Formula; Method; Remark; Result
non-crystalline Y-Zr-Hf-O (cation ratio Y:Zr:Hf = 49:30:21); r2SCAN with HSE06's shift; a learned potential made the glass; "calculated optical band gap (Tauc) 5.30 eV; RI at 633 nm 2.067"
non-crystalline Hf-Si-Al-Ti-O (cation ratio Hf:Si:Al:Ti = 58:25:11:6); r2SCAN with HSE06's shift; a learned potential made the glass; "calculated optical band gap (Tauc) 4.63 eV; RI at 633 nm 1.892"
amorphous Si49Al29Ca22 oxide; r2SCAN with HSE06's shift; a learned potential made the glass; "calculated optical band gap (Tauc) 6.57 eV; RI at 633 nm 1.572"
amorphous Zr72Ta28 oxide; r2SCAN with HSE06's shift; a learned potential made the glass; "calculated optical band gap (Tauc) 4.79 eV; RI at 633 nm 2.177"
amorphous Zr95Ta5 oxide; r2SCAN with HSE06's shift; a learned potential made the glass; "calculated optical band gap (Tauc) 5.02 eV; RI at 633 nm 2.218"
amorphous Zr58Nb26Al16 oxide; r2SCAN with HSE06's shift; a learned potential made the glass; "calculated optical band gap (Tauc) 4.39 eV; RI at 633 nm 2.150"
non-crystalline Ta-Nb-Zr-O (cation ratio Ta:Nb:Zr = 60:33:7); r2SCAN with HSE06's shift; a learned potential made the glass; "calculated optical band gap (Tauc) 4.35 eV; RI at 633 nm 2.120"
non-crystalline Ti-La-Nb-O (cation ratio Ti:La:Nb = 66:20:14); r2SCAN with HSE06's shift; a learned potential made the glass; "calculated optical band gap (Tauc) 4.21 eV; RI at 633 nm 2.281"
non-crystalline germanium-tellurium-selenium (33 at.% Ge, 31 at.% Te and 36 at.% Se); r2SCAN with HSE06's shift; "a learned potential made the glass; this method failed a lab check: Tauc gap, between like materials"; calculated optical band gap (Tauc) 0.991 eV
non-crystalline In-Ga-Zn-W-O (cation ratio In:Ga:Zn:W = 56:29:10:5); r2SCAN with HSE06's shift; a learned potential made the glass; "calculated optical band gap (Tauc) 2.63 eV; RI at 633 nm 2.066"
non-crystalline arsenic-antimony-tellurium-selenium (22 at.% As, 12 at.% Sb, 34 at.% Te and 32 at.% Se); r2SCAN with HSE06's shift; "a learned potential made the glass; this method failed a lab check: Tauc gap, between like materials"; calculated optical band gap (Tauc) 1.10 eV
non-crystalline germanium-antimony-tellurium (5 at.% Ge, 25 at.% Sb and 70 at.% Te); r2SCAN with HSE06's shift; "a learned potential made the glass; this method failed a lab check: Tauc gap, between like materials"; calculated optical band gap (Tauc) 0.543 eV
amorphous Al76Lu16Zr8 oxide; r2SCAN with HSE06's shift; a learned potential made the glass; "calculated optical band gap (Tauc) 5.56 eV; RI at 633 nm 1.774"
non-crystalline arsenic-selenium (24 at.% As and 76 at.% Se); r2SCAN with HSE06's shift; "a learned potential made the glass; this method failed a lab check: Tauc gap, between like materials"; calculated optical band gap (Tauc) 1.50 eV
non-crystalline Ta-Ge-Si-Nb-O (cation ratio Ta:Ge:Si:Nb = 31:30:24:15); r2SCAN with HSE06's shift; a learned potential made the glass; "calculated optical band gap (Tauc) 4.69 eV; RI at 633 nm 1.814"
non-crystalline SiBOxNy (Si:B = 66:34, O:N = 40:60); r2SCAN with HSE06's shift; a learned potential made the glass; "calculated optical band gap (Tauc) 4.74 eV; RI at 633 nm 1.785"